Compound	Space group	Case	Functional	Result
tetragonal CdCsLiTe2	I-4m2	-	HSE06 hybrid DFT	calculated least direct gap 2.42 eV
LaGdO3	P3m1	-	r2SCAN meta-GGA	lead of parallel spins over the best other order -1 meV per magnetic atom
orthorhombic Mo3O8	Cmmm	-	r2SCAN+U	volume 13.4 Å³/atom
triclinic O6Si2SrZn	P1	-	DFT (PBE)	volume 13.8 Å³/atom
tetragonal F6NiPdRb2	P4/mmm	double counting: following, kelvin: 600	PBEsol+DMFT at 600 K	magnetic ions' share of the states at the poorer edge of the gap by DMFT, taken as 0 if there is no gap or a wide band sets it 83 %
KLaAuSb	F-43m	-	HSE06 hybrid DFT	calculated band gap 0.70 eV
rhombohedral Eu3H2O4	R-3m	-	DFT (PBE)	energy of formation -2.21 eV/atom
tetragonal CuInS4Si	I-4	-	r2SCAN meta-GGA	shear modulus 24 GPa; Young's modulus 61 GPa